According to harmonic transition-state theory on RPBE//rev-vdW-DF2, the reaction MoO(acac)2* → MoO(acac)* + acac* on Mo(111) (acac: acetylacetonate) (remark: the saddle has no imaginary mode on a rigid slab; the barrier may be far too high, as the path may not begin at the reactant's lowest pose; DFT didn't follow the whole path) has a log10(k_1/s⁻¹), forward step, T = 200 °C of 6.9, a log10(k_1/s⁻¹), forward step, T = 300 °C of 7.8, a log10(k_1/s⁻¹), forward step, T = 400 °C of 8.5 and a log10 of the reverse rate coefficient in s⁻¹ per surface site at 300 °C, for unit coverages of the reacting species of 3.1.